Calculated properties

La$_{10}$Ge$_3$As$_3$ (space group P$\bar{6}$2m) by DFT (r2SCAN) -> density of electronic states g(E) within roughly 0.4 eV on either side of the Fermi level 0.922 states/eV per atom
Sn3SiGe (space group Imm2) by N12 -> density of electronic states g(E) within roughly 0.4 eV on either side of the Fermi level 0.101 states/eV per atom
Sn$_2$AgMgSr (space group I$\bar{4}$m2), (100) surface, 9.2 Å thick layer by DFT (PBEsol) -> surface energy γ 0.8 J/m²
Al$_2$PAs (space group R3m), neutral As-on-P antisite defect ($\mathrm{As_{P}}$) (site 4 of 4), 48 atoms per supercell, pure elements as reference by hybrid DFT (HSE06) (remark: doubtful: it includes the strain energy of another functional's geometry) -> E$_f$ 0.2 eV
Ru$_6$NbTa$_2$Ti$_3$ (space group P4mm), neutral Ta vacancy defect ($\mathrm{Vac_{Ta}}$) (next to 8 Ru, 4 Ta and 2 Ti), 24 atoms per supercell, pure elements as reference by DFT (PBEsol) -> E$_f$ 1.4 eV
Ga$_6$Ti$_5$Hf (space group Immm), (001) surface, 17.9 Å thick layer by hybrid DFT (HSE06) -> theoretical energy gap 0.0 eV
In$_2$RuZr$_6$ (space group P$\bar{6}$2m) by DFT (r2SCAN) -> crystallographic density D$_x$ 7.380 g cm⁻³, mean distance to the closest neighbouring atom 2.876 Å, lattice parameter a 8.187 Å, cell length c 3.403 Å, mean interatomic distance between indium and its 9 nearest neighbouring atoms 3.072 Å
Al$_2$Zr$_6$P (space group P31m) by DFT (PBEsol) -> density of electronic states g(E) within roughly 0.4 eV on either side of the Fermi level 1.029 states/eV per atom
Y$_8$C$_3$NSe$_4$ (space group R$\bar{3}$m), Cl dopant on a Se site ($\mathrm{Cl_{Se}}$) (site 1 of 2), 1-in-8 replacement by hybrid DFT (HSE06) -> density of electronic states g(E) within roughly 0.4 eV on either side of the Fermi level 0.186 states/eV per atom
Nb$_2$TaGe$_6$ (space group C222), Sn dopant on a Ta site ($\mathrm{Sn_{Ta}}$), 1-in-4 replacement by hybrid DFT (HSE06) -> substitutional energy 4.5 eV
Ga$_2$BP$_2$As (space group I$\bar{4}$m2) by DFT (PBEsol) -> direction-averaged hole mass m$_h$ (harmonic mean) 0.204 m0
Hf4CoAg (space group P4/mmm), (110) surface, 8.9 Å film by DFT (PBEsol) -> net magnetic moment μ 0.0 μB/atom
rock-salt BiY (space group Fm$\bar{3}$m) by PET-OMat-S (machine-learned potential) -> B$_0$ 51 GPa
Sc$_6$GeS$_5$ (space group C2/m), (010) surface, 11.0 Å thick layer by HSE12s -> E$_{vac}$ − E$_F$ 2.9 eV
Mg4La2PtCu (space group Amm2), (010) surface, 4.3 Å film by hybrid DFT (HSE06) -> density of electronic states g(E) within roughly 0.2 eV on either side of the Fermi level 0.472 states/eV per atom
GaFeMn$_2$, (110) thin film, ~8 Å thick, outermost Ga replaced by Al by DFT (PBEsol) (remark: doubtful: the cells may be in different spin or electronic states, so their differences needn't come from the stated change) -> density of electronic states g(E) within roughly 0.2 eV on either side of the Fermi level 1.031 states/eV per atom, spin polarization P close to the Fermi level 7.66 %, maximum site-projected spin moment 3.068 μB